## CuAl2-type chromium diantimonide, (101)-oriented surface, 10.6 Å film
DFT-PBEsol results
DOS near EF (about ±0.4 eV): 0.809 states/eV per atom
degree of spin polarisation around EF: 22.69 %
maximum local spin moment: 2.730 Bohr magnetons

## rhombohedral Mg₅Pb [R32, No. 155], neutral magnesium monovacancy (next to 9 Mg and 3 Pb), 24-atom cell
LDA (VWN) results
remark: doubtful
DOS near EF (about ±0.4 eV): 0.450 states/eV per atom